Within HSE06 on r2SCAN geometries, an O atom (bonded to 2 In and 2 Zn; 2.78 Å from the defect) at interstitial H (charge +1; as a hydroxyl; nearest metals Ga at 2.4 Å, Zn at 2.5 Å, Zn at 2.7 Å, Zn at 2.8 Å and Ga at 2.9 Å) in amorphous InGaZnO4 (remark: such values missed their lab check; a learned potential made the glass; includes a lasting rearrangement of the glass) is found to have a nuclear quadrupole coupling constant C_Q of ¹⁷O of 3.19 MHz.